According to r2SCAN with HSE06 band edges, a C antisite on the Al site in Al2CS (space group #115) (at the allowed chemical potentials that minimize its formation energy) has an energy of defect formation with the Fermi level at the gap centre of 2.72 eV.
At the r2SCAN+rVV10 with HSE06 band edges level, Se on Cl's site in AgBi2Se3Cl (space group P21/m) (in the growth that favours it most) shows an energy of defect formation with the Fermi level at the gap centre of 0.24 eV.
According to r2SCAN with HSE06 band edges, substitutional Li on the Be site in Cd3BeS4 (space group #121) (at the allowed chemical potentials that minimize its formation energy) has an energy of defect formation with the Fermi level at the gap centre of 0.32 eV.
At the r2SCAN with HSE06 band edges level, a S interstitial in ordered Cd0.25Zn0.75S (space group #215) (at the allowed chemical potentials that minimize its formation energy) shows an energy of defect formation with the Fermi level at the gap centre of 2.00 eV.